Calculated properties

the reaction NiCp2* + H* → Ni(Cp)* + CpH* on Ni(111) was studied in rev-vdW-DF2 (remark: this method puts whole depositions too far uphill), where its ΔE_r (each adsorbed species calculated separately) equals -1.16 eV.
Within RPBE//rev-vdW-DF2, Al(CH₃CH(CH₂)CH₃)2(ad) → Al(CH₃CH(CH₂)CH₃)(ad) + CH₃CH(CH₂)CH₃(ad) on RuAl(110) (Al/Ru-terminated) (remark: this method puts whole depositions too far uphill) is found to have a ΔE_r (each adsorbed species calculated separately) of -0.42 eV.
Within r2SCAN+rVV10, the band of the O-H stretch of hydrogen-bonded OH bonded to Ta (one mode per cell) at the reacting site before the step Ta-O-H* + HfCl4 → Ta-O-HfCl3* + HCl (earlier: TaCl5 binds at O-H and loses Cl as HCl, then H2O replaces the grafted group's Cl with OH, releasing HCl (four times)) on α-cristobalite SiO2(101) with 4.9 single silanols per nm² (1.6 nm² cell) is found to have an avg. bond length (stretching bonds) of 0.977 Å, a longitudinal Cartesian force constant between the bonded atoms of 41.3 eV/Å² and a hydrogen-to-oxygen distance in the hydrogen bond of 1.76 Å.
A defect pair of F at the O position and Zr at the La position in A-type lanthana (charge -1, spin 1/2, on the O site with 6 La at a mean 2.73 Å, about C1 symmetry, nucleus: Zr with 5 O at 2.05 to 2.20 Å, part of the defect, 4.22 Å from the atom with the most spin) was studied in DFT-HSE06 (remark: the cell is far too small for this state; the isotropic part is numerically unsure by about 3 MHz; the isotropic part lacks core polarization), where its a_iso(⁹¹Zr) equals 1.55 MHz.
Within a mean-field microkinetic model on rev-vdW-DF2 (worse than guessing on published processes), thermal ALD of Ir on Ir(211) using sequential pulses of CpIr(C2H4)2, O₃ and H₂ (doses: 10 Pa for 2 s then 100 Pa for 10 s then 100 Pa for 10 s, with 5 s purges) (remark: this model missed its lab check; every site acts as a step edge in the model; the precursor already loosens a ligand as it lands; the model has no sink for the precursor's carbon, so any that stays limits growth; by-products leave only because the model's crowding weakens their binding; self-limited growth) is found to have a net growth per cycle (GPC) of Ir at 200 °C of 9.7 atoms/nm² and a net growth per cycle (GPC) of Ir at 300 °C of 8.6 atoms/nm².
Within r2SCAN ΔSCF on HSE06 geometries, an O atom (bonded to 2 Al at 1.85 to 2.01 Å and 2 In at 2.24 to 2.37 Å; 1.9 Å from the defect's centre; 0.4 Å into the amorphous Al2O3 from the interface) at an O vacancy (charge +2; 0.1 Å into the amorphous Al2O3 from the interface) in a stack of amorphous Al2O3 on bixbyite In2O3(001) (remark: atoms' shifts narrowly missed their lab check; one small model of the interface; includes a wider rearrangement of the stack) is found to have an O 1s core-level shift relative to the same atom in the defect-free structure of 1.92 eV.
Within ωB97M-V/C-PCM//B3LYP-D4, the aqueous reaction Si(OH)₂F-NHSiH₃ + HF + H₃PO₄ (Si–N cleavage, silicon nitride cluster model) (3 more waters included explicitly, 1 mol dm⁻³ etchant with its components already associated, proceeds associatively) (remark: this method missed its lab check; ωB97M-V's Si-N barriers are far below those from measured etch rates) is found to have an effective activation Gibbs energy at 25 °C (maximum rise above the lowest preceding minimum, reactants included) of 57.6 kJ/mol and a decadic logarithm of the Eyring–Polanyi rate per bond in s⁻¹ at 25 °C with the pre-formed etchant complex at 1 mol dm⁻³ of 2.7.
Within DFT-r2SCAN, a free-standing 0.63 nm diameter [0001] nanowire of Pd2Al3 (P-3m1) (10 atoms per repeat, as Al6Pd4, 300 K, current along the wire) (remark: not checked against measurements) is found to have a G_ball (ΔE_F = -0.2 eV) of 3.57 G₀, a G_ball (ΔE_F = -0.1 eV) of 0.522 G₀, a G_ball (ΔE_F = +0.1 eV) of 0.182 G₀ and a G_ball (ΔE_F = +0.2 eV) of 0.916 G₀.
Vacancy-mediated migration of Bi in dinickel silicide (Pnma, #62) (Bi_Ni + V_Ni start, lowest-energy pair with Bi on the Si site, axes b < a < c) was studied in DFT-r2SCAN (remark: not checked against measurements; the host rearranges differently round the pair and the lone vacancy), where its vacancy–solute binding energy, positive for attraction equals 1.48 eV.
Within DFT (LDA), Pb-substituted perovskite BaTiO₃ (1 Pb on Ba sites per 8 formula units) (R3m, cell relaxed at zero pressure, pseudocubic frame with a ≤ b ≤ c) (remark: the same calculation in PBEsol on the r2SCAN+rVV10 structure missed its lab check) is found to have an electronic contribution to the permittivity along a of 6.45, an ε_∞ (E ∥ b) of 6.45 and an ε_∞ along c of 6.45.
Within r2SCAN with semicore states, a Zn atom (bonded to 5 O at 1.91 to 2.48 Å) in amorphous gallium zinc oxide with an atomic Ga:Zn ratio of 1:2 (melt-quench model no. 4, without defects) (remark: such values missed their lab check; a learned potential made the glass) is found to have a ⁶⁷Zn quadrupole coupling C_Q (eQV_zz/h) of 34.1 MHz.
Within DFT-r2SCAN, an O atom (bonded to 3 Ga; 3.72 Å from the defect) at interstitial H (charge +1; as a hydroxyl; nearest metals Zn at 2.5 Å, Ga at 2.5 Å, Ga at 2.6 Å, Zn at 2.6 Å and Ga at 2.7 Å) in a-InGaZnO (In:Ga:Zn = 1:4:1) (remark: not checked against measurements; a learned potential made the glass; without the cell's charged background, about 0.2 eV higher per unit of positive charge; with the core hole its sign may differ) is found to have an initial-state O 1s core-level shift (CLS) from the mean O binding energy in the defect-free film of -0.20 eV and an O 1s binding energy shift in the initial-state approximation, relative to the same atom without the defect of 0.10 eV.
An O atom (bonded to 2 In and 1 Ga at 1.84 to 2.16 Å) in a-InGaZnO (In:Ga:Zn = 2:3:1) (melt-quench model no. 8, without defects) was studied in r2SCAN with semicore states (remark: such values missed their lab check; a learned potential made the glass), where its ¹⁷O quadrupole coupling constant (C_Q) equals 4.56 MHz.
EtSH adsorbed on bare amorphous HfO2 (coverage 0.84 per nm², reacted: split into C2H5S (on Hf) and H (on O), 1 S-H bond opened) was studied in RPBE-D3//r2SCAN+rVV10 (remark: not checked against measurements; one small patch, and a learned potential made the glass; other products may be lower), where its reactive adsorption energy from the gas (negative if exothermic) equals -1.71 eV.
A Ga atom (with a share of the trapped electrons; neighbours O at 1.86, 1.91 and 1.95 Å; nearest metal Ga at 2.35 Å; 1.95 Å from the defect) at an O vacancy holding one H (charge -1; as H on metal; the missing O was bonded to 3 Ga; nearest metals Ga at 1.7 Å, Ga at 2.0 Å, Ga at 2.2 Å, Ga at 3.0 Å and Zn at 3.3 Å) in a-InGaZnO₄ obtained at a quenching rate of 3 K ps⁻¹ was studied in LAK on r2SCAN geometries (remark: such values missed their lab check; a learned potential made the glass; metals trap two of the electrons, and in HSE06 such forms are almost never as stable as charge +1), where its ⁷¹Ga quadrupolar coupling constant C_Q equals -36.2 MHz and its asymmetry parameter of the nuclear quadrupole interaction equals 0.34.
the elementary reaction cyclo[CH₂CH₂CH₂CH₂CHCH]_ads → cyclo[CH₂CH₂CH₂CHCHCH]_ads + H_ads over Si/Ti-terminated C54-type TiSi₂(131) (axis setting a < b < c) was studied in harmonic transition-state theory on r2SCAN+rVV10//rev-vdW-DF2 (remark: the same calculation in rev-vdW-DF2 missed its lab check on barriers), where its log₁₀ of the forward rate constant k_f (s⁻¹) at 200 °C equals 9.3, its log₁₀ of the forward rate constant k_f (s⁻¹) at 300 °C equals 10.0, its log₁₀ of the forward rate constant k_f (s⁻¹) at 400 °C equals 10.5, its lg(k_rev/s⁻¹) at 300 °C, site-normalised, unit coverages equals 9.7 and its log₁₀ of the surface reaction probability per collision from the gas phase at 300 °C equals 0.0.
zinc blende AlN with Zn on 25% of the cation sites and Mo on 8.33% of the cation sites (stress-free, one quasi-random Al32Zn12Mo4N48 cell) was studied in HSE06 on r2SCAN+rVV10 geometries (remark: not checked against measurements; an electronic state is unsure; a structure has almost no gap, so the k-mesh may be too coarse), where its energy above the wurtzite phase equals -22.5 meV per formula unit.
SiMe3Cl adsorbed on fluorinated α-Al2O3(0001), with 5.1 terminal F and 5.1 bridging F per nm² (not dissociated, surface concentration 0.73E14 cm-2) was studied in HSE06-D3//r2SCAN+rVV10 (remark: not checked against measurements), where its E_slab+ads − E_slab − E_ads,free equals -0.86 eV.
An In atom (bonded to 6 O; 3.78 Å from the defect) at an O vacancy holding two H (charge 0; as two H on metals; the missing O was bonded to 2 In and 2 Zn; nearest metals Zn at 1.9 Å, In at 2.4 Å, Zn at 2.6 Å, In at 2.8 Å and Zn at 3.0 Å) in amorphous indium zinc oxide with an atomic In:Zn ratio of 1:2 was studied in DFT-r2SCAN (remark: such values missed their lab check, which had only other elements; a learned potential made the glass), where its ¹¹⁵In nuclear quadrupole coupling constant (C_Q) equals -173 MHz and its asymmetry parameter of the nuclear quadrupole interaction equals 0.60.
Within RPBE//rev-vdW-DF2, HCOOH(a) → CHOH(a) + O(a) on the Mo(321) surface with a preadsorbed fluorine density of 10.8 atoms/nm² (A = 1.11 nm²) (remark: the reactant is unbound in this method, so this means little) is found to have an activation barrier relative to the adsorbed reactant of 0.57 eV.
An O atom (neighbours Zn at 1.91 Å (which has 4 O), Zn at 1.93 Å (4 O), In at 2.11 Å (4 O); 2.7 Å from the defect) at interstitial H (charge -1; as H on metal; nearest metals Zn at 1.7 Å, In at 1.9 Å, Zn at 2.2 Å, Zn at 3.3 Å and In at 3.5 Å) in a-InGaZnO (In:Ga:Zn = 5:1:6) was studied in DFT-r2SCAN (remark: not checked against measurements; a learned potential made the glass; usually not the lowest form at this charge; without the cell's charged background, about 0.2 eV higher per unit of positive charge; with the core hole its sign may differ), where its initial-state O 1s core-level shift (CLS) from the mean O binding energy in the defect-free film equals -0.30 eV and its O 1s binding energy shift in the initial-state approximation, relative to the same atom without the defect equals -1.09 eV.
The ligand transfer F* + Al(CH3)3 → CH3* + AlF(CH3)2, which hands CH3 to a top Hf atom (originally bonded to 6 F) on amorphous HfOF2 (1.39 nm² cell) was studied in HSE06-D3(BJ)//r2SCAN+rVV10 (remark: not checked against measurements; one site of one small amorphous model), where its E_ads of the reactant prior to reaction (more negative = stronger binding) equals -1.46 eV, its overall reaction energy, separated reactants to separated products equals 0.22 eV, its reaction energy from the separated reactants to the adsorbed products, before desorption equals -1.75 eV and its desorption energy of the gaseous reaction product equals 1.97 eV.
Within PW6B95-D3(BJ)//ωB97X-D3(BJ), the gas-phase protolysis AlH(CH3)(NH2) + NH3 → AlH(NH2)2 + CH4 is found to have an enthalpy change of the reaction at 298 K of -91.4 kJ/mol.
AlAs (F-43m) with Se replacing 1.56% of the As atoms (3.4×10²⁰ cm⁻³) (without spin-orbit coupling, periodic arrangement of neutral dopant atoms, undoped bulk r2SCAN cell dimensions) was studied in HSE06 on r2SCAN geometries (remark: not checked against measurements), where its number of free electrons per dopant atom equals 1 and its calculated energy gap of the pure host crystal equals 2.086 eV.
hydrolysis of the Si–O bond in the SiO₂ cluster model Si(OSiH₃)(OH)₂-OSiH₃ by H2O in aqueous solution (cluster-continuum, 1 added explicit waters, pure H2O, addition–elimination via an adduct) was studied in ωB97M-V/C-PCM//B3LYP-D4 (remark: this method missed its lab check), where its free energy of the pre-reaction complex with respect to the isolated reactants at 25 °C equals 13.5 kJ/mol, its free energy of TS1 with respect to the isolated reactants at 25 °C (Si–O formation with 2 H transfers) equals 113.0 kJ/mol, its relative Gibbs energy of the intermediate adduct (25 °C, separated reactants taken as zero) equals 77.9 kJ/mol, its ΔG of TS2 vs. separated reactants (Si–O cleavage, 25 °C) equals 77.4 kJ/mol and its Gibbs free energy change from the separated reactants to the product complex at 25 °C equals 29.4 kJ/mol.
An O atom (neighbours Ga at 1.84 Å (which has 4 O), Zn at 1.92 Å (3 O), Zn at 1.93 Å (4 O); 2.82 Å from the defect) at an O vacancy holding one H (charge -1; as H on metal; the missing O was bonded to 1 Ga and 3 Zn; nearest metals Zn at 1.7 Å, Zn at 1.9 Å, Ga at 2.2 Å, Zn at 2.6 Å and Ga at 3.2 Å) in amorphous Ga-Zn oxide (Ga:Zn = 1:1) was studied in LAK on r2SCAN geometries (remark: such values missed their lab check; a learned potential made the glass; metals trap two of the electrons), where its ¹⁷O quadrupole coupling constant (C_Q) equals 4.15 MHz and its asymmetry parameter of the nuclear quadrupole interaction equals 0.55.
C on Si's site near the interface of SiO2 on Si(001) (model 3) (in the silicon, 3.6 Å away from interface 1) was studied in TASK (remark: one site in one model; shallow levels aren't counted), where its charge state of lowest formation energy over the whole Si band gap equals 0.00 e.
non-polar orthorhombic (Pbcn) Hf0.5Zr0.5O2 with Si on 3.12% of the cation sites and Ce on 3.12% of the cation sites (stress-free, one quasi-random Hf15Zr15SiCeO64 cell) was studied in r2SCAN+rVV10 (remark: not checked against measurements), where its energy difference from the polar Pca2_1 phase, E − E(Pca2_1) equals 75.2 meV per formula unit.
C at the Bi position in BiSbTe₃ (P2/m, #10) (ordered alloy) was studied in G0W0@r2SCAN + r2SCAN+rVV10 relaxation energies (remark: an unsure finite-size correction; spin-orbit coupling matters here, and is left out; a charge may not be stable; not converged with the cell's size; not checked against measurements), where its (0/+) charge transition level above the VBM equals 0.29 eV and its (-/0) charge transition level above the VBM equals 0.37 eV.
V dissolved in tungsten mononitride (Pm-3m, #221) (Δμ_i ≤ 0 and vacancy E_f ≥ 0 as the only bounds on the rich limits, no limits from other compounds) was studied in optB86b-vdW on r2SCAN geometries (remark: not checked against measurements; this route is in doubt), where its Q_int (equilibrium, W-rich, from the most stable site) equals 6.55 eV and its Q_int (equilibrium, N-rich, from the most stable site) equals 6.61 eV.
Within LC-ωPBE, a near-interface Ge dangling bond with three Ge back-bonds at GeO₂/Ge(111) (1.0 Å into the Ge from interface 1, total charge 0, reaction: Ge• + H2 → Ge-H + H) (remark: one path at one site in one model; the released atom ends up bonded, not free; may include a change elsewhere in the stack; the reactants have a lower arrangement; not checked against measurements) is found to have a forward activation energy of 1.37 eV and a ΔE_rxn of -0.25 eV.
Within r2SCAN on r2SCAN+rVV10 geometries, a surface O atom (bonded to 2 Zr, and to Hf of the adsorbate; 0.1 Å below the adsorbate-free surface's top heavy atom; one of 2 alike) beside the adsorbed product of the step O-H* + O-Hf(NEtMe)3* → (O)2Hf(NEtMe)2* + HNEtMe (earlier: Hf(NEtMe)4 binds at O-H and loses NEtMe as HNEtMe) on hydroxylated monoclinic ZrO2(001), with 7.5 bridging OH per nm² (coverage 0.93 per nm²) (remark: the product may have lower forms) is found to have a ground-state q_Bader(O) of -1.27 e, a net Bader charge of the core-ionized oxygen atom, core-hole charge included of -0.79 e and a max–min spread in initial-state O 1s chemical shifts among like atoms of 0.08 eV.